With r²SCAN+rVV10 with HSE06 band edges, we obtain for a vertical ZrSeS/HfSeS heterostructure of monolayers a CBO (ZrSeS − HfSeS) of -0.137 eV.

With r2SCAN, we obtain for Ni3Al on amorphous HfO2 (remark: a learned potential made the glass) a separated-electrode WF of 4.33 eV and an unrelaxed interfacial separation energy per unit area of 2.05 J/m2.

Calculations on the cubic YMg(100)/tetragonal AgLaOS(001) interface, coincidence cell 2 with r²SCAN+rVV10 yield a minimum interfacial distance of 2.56 angstrom and an interface dipole barrier of -0.299 eV.

Calculations on the (112) surface of CuTiSiAs (P4/nmm) with r2SCAN yield a WF of 4.61 eV.

With HSE06+SOC, we obtain for GaN/In0.25Al0.125Ga0.625N on GaN(10−10) a CBO (In0.25Al0.125Ga0.625N − GaN) of -0.482 eV, a theoretical band gap E_g of GaN of 3.22 eV and a theoretical band gap E_g of In0.25Al0.125Ga0.625N of 2.54 eV.

With r²SCAN+rVV10, we obtain for the orthorhombic ScGe(010)/cubic LaZn(110) interface an interface separation energy of 1.80 J/m2, a minimum interfacial distance of 2.46 angstrom and a Φ(ScGe) − Φ(LaZn) of -0.345 eV.

Calculations on tetragonal BaHfN2(001) with a cubic Al(100) overlayer, coincidence cell 2 with r²SCAN+rVV10 with HSE06 band edges (remark: this method failed a lab check: a barrier's change between two metals on one substrate) yield an n-type barrier height of 1.80 eV and a p-type barrier height of 0.344 eV.

Calculations on the Ge(110)–Au interface with r2SCAN yield an interface energy of 0.590 J/m2.

With r²SCAN+rVV10, we obtain for the cubic HoN(100)/tetragonal CaWO4(001) interface an interface separation energy of 0.712 J/m2, a minimum interfacial distance of 2.34 angstrom and an interface dipole barrier of -0.592 eV.

Calculations on P63/mmc MoS2(0001) on Pnma NaMgF3(010) with r²SCAN+rVV10 with HSE06 band edges yield a VBO (MoS2 − NaMgF3) of 4.08 eV and a CBO (MoS2 − NaMgF3) of -4.08 eV.

Calculations on Co2FeY2 (Immm) with r2SCAN yield a maximum local moment m_max of 2.78 μ_B, a saturation magnetic polarisation J_s of 0.00 T, a magnitude of the spin polarisation P at the Fermi energy of 0.00 % and a lowest energy among non-FM spin configurations, referenced to FM of -38 meV per magnetic atom.

With r²SCAN+rVV10, we obtain for P4/nmm NdSF(001) on P42/mnm SnO2(100) an interface separation energy of 0.711 J/m2, a minimum interfacial distance of 2.39 angstrom and an interface dipole barrier of -0.585 eV.

With r²SCAN+rVV10 with HSE06 band edges, we obtain for tetragonal Cu2CdSiTe4(001) with a cubic BaMoO3(100) overlayer (remark: this method failed a lab check: a barrier's change between two metals on one substrate) an n-type barrier height of 0.381 eV and a p-type barrier height of 0.758 eV.

With r²SCAN+rVV10, we obtain for the cubic NdZn(110)/cubic Sr3BiN(110) interface (remark: this method failed a lab check: work of separation) an interface separation energy of 0.917 J/m2.

Calculations on bilayer NiSeO3 with r²SCAN+rVV10 (remark: this method failed a lab check: work of separation) yield a separation work of 0.349 J/m2.

Calculations on LuSeO3F (P21/m) with r²SCAN+rVV10 yield a magnetic moment of 0.00 μB/atom.

With r²SCAN+rVV10 with HSE06 band edges, we obtain for the tetragonal Tb2O2Te(103)/cubic BaSnO3(110) interface (remark: 4f levels left out) a VBO (Tb2O2Te − BaSnO3) of 2.51 eV and a CBO (Tb2O2Te − BaSnO3) of 1.69 eV.

With r²SCAN+rVV10, we obtain for the tetragonal Sn(110)/cubic KZnF3(100) interface (remark: this method failed a lab check: work of separation) an interface separation energy of 0.454 J/m2.

With r²SCAN+rVV10, we obtain for the cubic Cr(110)/hexagonal LaBr3(10-10) interface a minimum interfacial distance of 2.46 angstrom and an interface dipole barrier of 0.853 eV.

Calculations on the cubic CaF2(111)/tetragonal TeO2(110) interface with r²SCAN+rVV10 with HSE06 band edges yield a VBO (CaF2 − TeO2) of -3.04 eV and a CBO (CaF2 − TeO2) of 2.32 eV.

Calculations on I4/mcm Cr5B3(112) on Fm-3m TiC(100) with r²SCAN+rVV10 yield an interface separation energy of 3.94 J/m2, a minimum interfacial distance of 1.63 angstrom and a Φ(Cr5B3) − Φ(TiC) of 0.419 eV.

With r²SCAN+rVV10, we obtain for the orthorhombic YF3(010)/orthorhombic KO(010) interface, coincidence cell 2 an interface separation energy of 0.262 J/m2, a minimum interfacial distance of 2.53 angstrom and an interface dipole barrier of 0.675 eV.

With r²SCAN+rVV10, we obtain for the cubic HfO2(111)/hexagonal K3P(0001) interface an interface separation energy of 0.338 J/m2, a minimum interfacial distance of 2.72 angstrom and an interface dipole barrier of 0.682 eV.

Calculations on the hexagonal WSe2(0001)/rhombohedral MgPdF6(0001) interface with r²SCAN+rVV10 yield an interface separation energy of 0.496 J/m2, a minimum interfacial distance of 2.90 angstrom and an interface dipole barrier of -3.10 eV.

With r²SCAN+rVV10 with HSE06 band edges, we obtain for the tetragonal InGaP2(112) [zincblende (110)]/cubic MgS(100) interface, coincidence cell 2 a VBO (InGaP2 − MgS) of 1.01 eV and a CBO (InGaP2 − MgS) of -1.04 eV.

Calculations on β-Al0.25Ga1.75O3/β-Al0.75Ga1.25O3 on β-Ga2O3(−201) with a dielectric-dependent hybrid+SOC yield a CBO (β-Al0.75Ga1.25O3 − β-Al0.25Ga1.75O3) of 0.402 eV, a theoretical band gap E_g of β-Al0.25Ga1.75O3 of 5.25 eV and a theoretical band gap E_g of β-Al0.75Ga1.25O3 of 5.73 eV.

With r²SCAN+rVV10, we obtain for the (001) surface of InCu6Ge (Pmm2) a surface formation energy of 1.29 J/m2.

With r²SCAN+rVV10, we obtain for the hexagonal MoSe2(0001)/hexagonal K3Sb(0001) interface an interface separation energy of 0.382 J/m2, a minimum interfacial distance of 3.15 angstrom and an interface dipole barrier of 1.95 eV.

Calculations on a vertical BiOCl/BiOBr heterostructure of monolayers with r²SCAN+rVV10 yield an interlayer adhesion energy of 11.1 meV/Å^2, a separation between the two sheets of 3.33 angstrom and an interfacial dipole step ΔV of -0.120 eV.

Calculations on the AlxGa1−xN (x = 0.1875)–AlxGa1−xN (x = 0.25) heterointerface grown on Al0.1875Ga0.8125N(10−10) with HSE06+SOC (remark: this method failed a lab check: barrier for holes) yield a VBO (Al0.1875Ga0.8125N − Al0.25Ga0.75N) of 0.0578 eV.

Calculations on the orthorhombic Ag2SiO3(001)/tetragonal BAsO4(100) interface with r²SCAN+rVV10 yield an interface separation energy of 1.55 J/m2, a minimum interfacial distance of 1.45 angstrom and an interface dipole barrier of -1.98 eV.

Calculations on the cubic Al(111)/cubic Nb3Te(111) interface with r²SCAN+rVV10 yield an interface separation energy of 3.21 J/m2, a minimum interfacial distance of 2.71 angstrom and a Φ(Al) − Φ(Nb3Te) of 0.471 eV.